Simulation summary

Formula, Symmetry, Case, Method, Remark, Result
bixbyite In2O3, Ia-3, "Cd on In's site, charge 0, spin 1/2, on the In site with 6 O at a mean 2.19 Å, about C2 symmetry, nucleus: In with 6 O at 2.13 to 2.23 Å, 2.22 Å from the atom with the most spin, mean of 2 alike", hybrid DFT (HSE06), -, quadrupole coupling eQVzz/h of ¹¹⁵In 124 MHz; field-gradient asymmetry η 0.71; net spin on the atom (in its Voronoi cell) -0.002 electrons; net s spin on the atom (in its PAW sphere) -0.003 electrons; net p spin on the atom (in its PAW sphere) -0.002 electrons; net d spin on the atom (in its PAW sphere) 0.001 electrons
"Si(111), with one OH on each top Si atom, after replacing 7.8 OH per nm² by F", -, 1.15 nm² cell, r2SCAN+rVV10, from a provisional projection, mean F-Si ICOHP (added F bonded to 1 Si) -8.14 eV; mean F-Si bond order ICOBI (added F bonded to 1 Si) 0.67
amorphous oxide with a metal composition of In:Ga:Zn = 1:4:1, -, "O atom (bonded to 1 In and 2 Ga; to 2 In and 2 Ga without the defect; 2.46 Å from the defect) at an O vacancy (charge 0; the missing O was bonded to 1 In, 2 Ga and 1 Zn; nearest metals Ga at 1.5 Å, Zn at 1.8 Å, In at 2.3 Å, Ga at 2.8 Å and Zn at 3.1 Å)", DFT (r2SCAN), such values missed their lab check; a learned potential made the glass, quadrupole coupling C_Q of ¹⁷O 4.54 MHz; field-gradient asymmetry η 0.46
clean (100) surface of germanium with p(2×2) ordering of buckled dimers, -, "surface Ge atom (bonded to 3 Ge, and to Cl of the adsorbate; 0.5 Å below the adsorbate-free surface's top heavy atom) beside reacted SiH3Cl (split into SiH3 (on Ge) and Cl (on Ge)), at a coverage of 0.78/nm²", r2SCAN+rVV10, other products may be lower, shortest bond length Ge-Ge 2.46 Å; longest bond length Ge-Ge 2.51 Å; bond length Ge-Cl (to the adsorbate) 2.20 Å
2H-aluminum nitride, -, "Hf substitutional on Al paired with a B substitutional on Al, charge -1, atom: Hf with 4 N at 2.02 to 2.16 Å and 1 B at 2.35 Å, part of the defect", r2SCAN ΔSCF, "such values missed their lab check, which had only other elements; the ground state's spin is unsure; the frozen core may make Hf's shifts 10 to 20% too large", core-level Hf 4f binding-energy shift (relative to Hf on Al's site at charge +1) -1.86 eV; initial-state part of the Hf 4f shift (relative to Hf on Al's site at charge +1) -1.69 eV; final-state (screening) part of the Hf 4f shift (relative to Hf on Al's site at charge +1) -0.17 eV
reactant complex of the gas-phase abstraction Ru(cymene)(chd) + CH3 → Ru(cyclo[C(CH(CH2)(CH3))CHCHC(CH3)CHCH])(chd) + CH4, -, "doublet; chd: 1,3-cyclohexadiene, cymene: p-cymene", r2SCAN-D4//ωB97X-D3(BJ), not checked against measurements, enthalpy at 298 K relative to the separated reactants -4.5 kJ/mol
β-Si3N4(0001) with a mixed termination of 6.0 NH2 nm⁻² and 6.0 NH nm⁻², -, "etch step (*N)SnF3 + HF(g) + H2O(g) → *NH + H2O(g) + SnF4(g) (HF breaking the last Sn-N back bond, with H2O as the proton's relay; once the site has reacted with 2 HF; Sn in place of the reacting Si atom; the site also has a dative bond to *NH; the site also has a dative bond to *NH2), cell area 1.50 nm²", HSE06-D3(BJ)//r2SCAN+rVV10 with a ωB97M-V cluster correction, not checked against measurements; a proton is already shared or passed in the adsorbed state, co-adsorption energy of both molecules before reaction (negative if bound) -1.27 eV
the reaction CHCCH* → CHC* + CH* on Hf/N-terminated HfN(100), -, -, rev-vdW-DF2, this method missed its lab check; the saddle is mainly another motion than the bond's breaking, activation barrier from the adsorbed reactant 2.36 eV
solid Re(C9H18N)O3 (C9H18N has SMILES CC1(C)CCCC(C)(C)[N-]1), -, 4 formula units per primitive unit cell of the Pnma molecular crystal, PBE0-D4//rev-vdW-DF2, "the same calculation in rev-vdW-DF2 missed its lab check on differences between like compounds; melting and decomposition are ignored; this method overstates metal-organics' vapor pressures, on average over tenfold", log10 of the vapor pressure in Pa (25 °C) -0.9; log10 of the vapor pressure in Pa (75 °C) 1.5; log10 of the vapor pressure in Pa (125 °C) 3.3; log10 of the vapor pressure in Pa (175 °C) 4.7; sublimation temperature at a vapor pressure of 1 Torr 364 K
(001)-oriented polar orthorhombic Hf0.5Zr0.5O2 (space group Pca2_1) between short-circuited (110)-oriented tungsten electrodes, -, "up-polarized monodomain film of 8 cation planes, chemically ordered, abrupt contacts, mismatch taken up by straining the bcc W, cubic fluorite as the zero of P, top contact with a complete Sc layer replacing the outermost cations and 1/2 O missing per cation replaced", PBEsol on r2SCAN+rVV10 geometries, the same calculation in HSE06 missed its lab check; the film became distorted at an interface, electron barrier (interface that the polarization points away from) 1.17 eV; electron barrier (interface that the polarization points toward) 0.64 eV; hole barrier (interface that the polarization points away from) 2.86 eV; hole barrier (interface that the polarization points toward) 3.38 eV
amorphous In-Ga mixed oxide with a molar In-to-Ga ratio of 1:2, -, "In atom (neighbours O at 2.09, 2.10, 2.14, 2.18, 2.26 and 2.36 Å; nearest metal Ga at 2.92 Å), pristine, quenched model 8", DFT (r2SCAN), not checked against measurements; a learned potential made the glass, initial-state In 1s binding-energy shift (relative to its element's mean in the defect-free film) -0.36 eV
bare zinc-blende ZnS(110), -, "C atom (bonded to H and 2 C; one of 5 alike) of intact adsorbed aniline, at a coverage of 0.82/nm²", HSE06 ΔSCF on r2SCAN+rVV10 geometries, not checked against measurements, "core-level C 1s binding-energy shift (relative to C bonded to H and 2 C in gaseous aniline, a mean over 5 such atoms) 0.23 eV"